DFT results

## first transition state in the aqueous cleavage of the Si-Si bond of SiH3-SiH3 (a cluster model of silicon) by water (helped by ethylenediamine), 3 further explicit waters, etchant at 1 mol/L, associative path; at this point: Si-O forms and H transfer
B3LYP-D4/C-PCM results
interatomic distance r(Si-Si) for the bond to the departing group: 2.344 Å
imaginary-mode frequency νi (magnitude): 122 cm⁻¹
internuclear distance of the nascent Si–O bond: 2.259 Å
angle between the incoming and leaving groups at the reaction center: 81 degrees

## second transition state in the aqueous cleavage of the Si-Si bond of Si(OH)-Si across the dimer of a nine-atom cage cut from Si(100) and capped with H (a cluster model of silicon) by HF2⁻, 3 further explicit waters, etchant at 1 mol/L, associative path; at this point: Si-Si breaks
B3LYP-D4/C-PCM results
interatomic distance r(Si-Si) for the bond to the departing group: 3.210 Å
imaginary-mode frequency νi (magnitude): 47 cm⁻¹

## second intermediate in the aqueous cleavage of the Si-Si bond of SiH(SiH3)F-SiH3 (a cluster model of silicon) by OH⁻, 3 further explicit waters, etchant at 1 mol/L, associative path; at this point: with the bond broken and a new group on the center
B3LYP-D4/C-PCM results
interatomic distance r(Si-Si) for the bond to the departing group: 4.099 Å
Si–O distance to the incoming group: 1.633 Å
entering group–reaction centre–leaving group bond angle: 46 degrees

## second transition state in the aqueous cleavage of the Si-Si bond of SiH2-SiH2 in the ring SiH2(SiH2)5 (a cluster model of amorphous silicon) by water, 3 further explicit waters, in pure water, associative path; at this point: Si-Si breaks
B3LYP-D4/C-PCM results
interatomic distance r(Si-Si) for the bond to the departing group: 2.749 Å
imaginary-mode frequency νi (magnitude): 96 cm⁻¹

## intermediate in the aqueous oxidation of the Si-Si bond of Si(SiH3)(PH2)(OH)-SiH3 (a cluster model of silicon with phosphorus) by H2O2, 3 further explicit waters, etchant at 1 mol/L, multistep oxidation; at this point: adduct
B3LYP-D4/C-PCM results
interatomic distance r(Si-Si) for the bond to the departing group: 2.434 Å

## the fourth transition state in the aqueous cleavage of the Si-Si bond of SiH2-SiH2 in the ring SiH2(SiH2)4 (a cluster model of amorphous silicon) by F⁻, 3 further explicit waters, etchant at 1 mol/L, associative path; at this point: H transfer
B3LYP-D4/C-PCM results
interatomic distance r(Si-Si) for the bond to the departing group: 4.209 Å
imaginary-mode frequency νi (magnitude): 947 cm⁻¹

## intermediate in the aqueous cleavage of the Si-Si bond of SiH(SiH3)2-SiH3 (a cluster model of silicon) by HF2⁻, 3 further explicit waters, etchant at 1 mol/L, associative path; at this point: adduct
B3LYP-D4/C-PCM results
interatomic distance r(Si-Si) for the bond to the departing group: 2.471 Å
Si–F distance to the incoming group: 1.938 Å
entering group–reaction centre–leaving group bond angle: 175 degrees

## second transition state in the aqueous cleavage of the Si-Si bond of SiHF-Si on an edge of a ten-atom cage cut from silicon and capped with H, as on a (100) face (a cluster model of silicon) by water, 3 further explicit waters, in pure water, associative path; at this point: Si-Si breaks
B3LYP-D4/C-PCM results
interatomic distance r(Si-Si) for the bond to the departing group: 3.617 Å
imaginary-mode frequency νi (magnitude): 56 cm⁻¹